Simulation summary

Within rev-vdW-DF2, PtMoSe4 in #164 (remark: doubtful: the average over energy may be far from the value at the Fermi level itself, and can even change the other way) is found to have a density of states within about 0.2 eV of the Fermi level of 0.263 states/eV per atom. AgAl in R-3m was studied in PBEsol, where its volume equals 16 Å³/atom. In2Al3P2As3 in #160 was studied in GFN1-xTB (tight binding), where its elastic constant C44 equals 4.48 GPa, its Poisson's ratio (Hill average) equals 0.405 and its Vickers hardness (empirical estimate) equals 1.964 GPa. HfZrO4 in Pc (-1.6% biaxial strain in the (001) plane) was studied in r2SCAN, where its lattice constant a equals 4.986 Å, its lattice constant b equals 4.963 Å, its lattice constant c equals 5.310 Å, its density equals 8.434 g/cm³, its mean distance to the nearest neighbour equals 2.047 Å and its shortest distance from O to its first shell of neighbours equals 2.014 Å. Within MACE-MPA-0+D3(BJ) (machine-learned potential), BaYbPCl in #160 is found to have an elastic constant C44 of 33.37 GPa. ZrSiO4 in #3 was studied in HSE06@PBE, where its calculated smallest direct gap equals 6.672 eV. SiGe7 in #8 was studied in Tersoff (force field), where its volume equals 22 Å³/atom. Experiment gives Al2La (Fd-3m) a formation enthalpy of -150.7 kJ/mol. MgCu2-type Al2La was studied in r2SCAN, where its formation energy equals -0.5 eV/atom.